DFT results

## Hf3Zr2C3N2 (P1, no. 1), neutral antisite Hf on the Zr sublattice (HfZr) (site 1 of 2), supercell size: 30 atoms, reference: pure elements
HSE06 results
remark: doubtful: it includes the strain energy of another functional's geometry
ΔE_f: -0.01 eV

## Nb13Au3 (Pmmm), neutral C interstitial, 32-atom cell, Nb-rich
LDA results
remark: doubtful: it includes the strain energy of another functional's geometry
ΔE_f: 0.51 eV

## La4SbAs2Te (P2/m, no. 10), neutral vacancy on the La sublattice (VLa) (next to 3 As, 1 Sb and 2 Te), supercell size: 32 atoms, reference: pure elements
PBEsol results
ΔE_f: 4.20 eV

## PtNiAgAl3 (P3m1), neutral Pt vacancy, 24-atom cell, from the pure elements
r²SCAN+SOC results
remark: doubtful: it includes the strain energy of another functional's geometry
ΔE_f: 1.21 eV

## CeNi2Si2 (I4/mmm), neutral Ce vacancy, 25-atom cell, from the pure elements
PET-OMat-S (machine-learned potential) results
ΔE_f: 4.32 eV

## CaCu6As2 (P4/mmm, no. 123), neutral B interstitial (B_i), supercell size: 36 atoms, reference: pure elements
PBEsol results
ΔE_f: 1.61 eV

## Pd5Sn (R32), neutral Sn-on-Pd antisite (next to 10 Pd and 2 Sn), 24-atom cell, Sn-rich
HSE06 results
remark: doubtful: it includes the strain energy of another functional's geometry
ΔE_f: -1.79 eV

## Zn4SnGeO8 (C2/m), neutral O vacancy (next to 1 Ge and 3 Zn), 28-atom cell, from the pure elements
r2SCAN results
ΔE_f: 4.50 eV

## CsBiO2 (C2/c, no. 15), neutral vacancy on the Bi sublattice (VBi), supercell size: 32 atoms, reference: pure elements
PBEsol results
ΔE_f: 4.10 eV

## alpha-Bi2SeO5 (Aem2), neutral Xe interstitial, 32-atom cell, from the pure elements
r²SCAN+rVV10 results
remark: doubtful: it includes the strain energy of another functional's geometry
ΔE_f: 3.59 eV

## Sc6InAl5 (Immm, no. 71), neutral antisite In on the Al sublattice (InAl) (site 1 of 3), supercell size: 24 atoms, reference: pure elements
PET-OMAD-S (machine-learned potential) results
ΔE_f: 0.04 eV

## BaCaBiBr (R-3m, no. 166), neutral antisite Ca on the Bi sublattice (CaBi), supercell size: 32 atoms, reference: pure elements
r2SCAN results
ΔE_f: 5.49 eV

## Rh2NiAl (P4/mmm, no. 123), neutral antisite Ni on the Al sublattice (NiAl), supercell size: 32 atoms, reference: pure elements
r2SCAN results
ΔE_f: 2.51 eV

## LiTiP2O7 (P2_1, no. 4), neutral vacancy on the O sublattice (VO) (site 6 of 7), supercell size: 44 atoms, reference: pure elements
r²SCAN+rVV10 results
ΔE_f: 4.57 eV

## KCuTe (P-6m2, no. 187), neutral K self-interstitial (K_i), supercell size: 24 atoms, reference: pure elements
r²SCAN+rVV10 results
ΔE_f: 1.58 eV

## Sr2ScIr4Ge3 (P-4m2), neutral Sc-on-Ir antisite (site 1 of 3), 30-atom cell, from the pure elements
rMS-RPBEl results
remark: doubtful: it includes the strain energy of another functional's geometry
ΔE_f: 0.61 eV

## YInAl6N8 (Pm, no. 6), neutral vacancy on the Al sublattice (VAl) (site 2 of 6), supercell size: 32 atoms, reference: pure elements
PBEsol results
remark: doubtful
ΔE_f: 8.49 eV

## MgScIr4Ga2 (P4/mmm), neutral Ga-on-Mg antisite, 32-atom cell, from the pure elements
optB88-vdW results
remark: doubtful: it includes the strain energy of another functional's geometry
ΔE_f: -0.21 eV

## Li3CuCl4 (R3m), neutral Cu vacancy, 32-atom cell, from the pure elements
MS-B86bl results
remark: doubtful: it includes the strain energy of another functional's geometry
ΔE_f: -0.62 eV

## YSc2Pd4In (R-3m, no. 166), neutral antisite Y on the In sublattice (YIn), supercell size: 32 atoms, reference: pure elements
r²SCAN+rVV10 results
remark: doubtful: it includes the strain energy of another functional's geometry
ΔE_f: 0.14 eV

## RbCuC2 (P4_2/mmc, no. 131), neutral Rb self-interstitial (Rb_i), supercell size: 32 atoms, reference: pure elements
AM05 results
remark: doubtful: it includes the strain energy of another functional's geometry
ΔE_f: 0.32 eV

## Co3CuAl4 (P4/mmm, no. 123), neutral vacancy on the Al sublattice (VAl) (13-fold site), supercell size: 32 atoms, reference: pure elements
LDA results
remark: doubtful: it includes the strain energy of another functional's geometry
ΔE_f: 2.78 eV

## CoNi7Ge4 (Pm, no. 6), neutral vacancy on the Ge sublattice (VGe) (site 2 of 4), supercell size: 24 atoms, reference: pure elements
r²SCAN+rVV10 results
ΔE_f: 2.12 eV

## VNbCSn (P-3m1, no. 164), neutral vacancy on the C sublattice (v_C) (next to 6 V), supercell size: 32 atoms, reference: pure elements
r2SCAN results
remark: doubtful
ΔE_f: 2.22 eV